[PBE+D3(BJ)] alpha-cristobalite SiO2 (001) surface (P43212, tetragonal), thickness t = 5.3 Å (remark: doubtful: it includes the strain energy of another functional's geometry): surface energy = 2.1 J/m2 [measured: SiO2 (amorphous): mean surface energy 0.259 J/m² (296 K, heat of solution)]
[LDA] Cu2SnS3 (010) surface (Cc, monoclinic), thickness t = 17.1 Å (remark: doubtful: it includes the strain energy of another functional's geometry): surface energy = 0.7 J/m2
[PET-MAD-S 1.6 (machine-learned potential)] NbWSi4 (P21/m), (010) surface, 9.1 Å film: surface energy = 2.2 J/m2
[PBE] Na2MnCl4 (010) surface (Pbam, orthorhombic), thickness t = 6.0 Å: surface energy = 0.2 J/m2